Simulation summary

| Compound | Symmetry | System | Functional | Remark | Result |
|---|---|---|---|---|---|
| reaction Ir(MeCp)(cod)* + O* → Ir(cyclo[CCH2CH2CHCHCH2CH2CH])(MeCp)* + OH* on Ir(100) | - | cod: 1,5-cyclooctadiene | harmonic transition-state theory on rev-vdW-DF2 | this method missed its lab check on barriers; a lower path, on which other bonds change too, may exist | log10(k_f/s⁻¹) at 200 °C, per site at unit coverages 7.1; log10(k_f/s⁻¹) at 300 °C, per site at unit coverages 8.1; log10(k_f/s⁻¹) at 400 °C, per site at unit coverages 8.9 |
| isolated Ni adatom at the B-type step (triangular microfacet) on Pd(111) | - | - | GGA-PBEsol | the same calculation in r2SCAN+rVV10 missed its lab check on metal adatoms; the program warned about an electronic state | step-foot adsorption energy, E_ads = E(slab+atom) − E(slab) − E(atom) -4.784 eV |
| WS2 | P63/mmc, No. 194 | 2H polytype, in shear on (0001) along [2-1-10], other stresses relaxed | r²SCAN+rVV10 | - | normal strain ε_n across the shear plane at γ = 8.8% 1.3 %; normal strain ε_n across the shear plane at γ = 10.5% 1.7 % |
| amorphous InGaZnO4 generated with a cooling rate of 270 K/ps | - | O atom (neighbours Ga at 1.84 Å (which has 4 O), In at 2.12 Å (4 O), In at 2.16 Å (5 O)), defect-free, quenched sample 7, 1 eV broadening, energy scale calibrated to ZnO's measured peak | LAK with a full core hole on r²SCAN geometries | such values missed their lab check; a learned potential made the glass | O K-edge absorption threshold (taken at a cross-section of 0.25 Mb) 531.81 eV; O K-edge absorption centroid position in the 528–548 eV window 538.30 eV; location of the 1st of 5 maxima in the O K-edge absorption cross-section 534.0 eV; O K-edge photoabsorption peak location (no. 2 of 5) 535.9 eV; hν at O K-edge XAS peak 3 of 5 537.3 eV; O K-edge XAS peak position (4th of 5 peaks) 540.6 eV |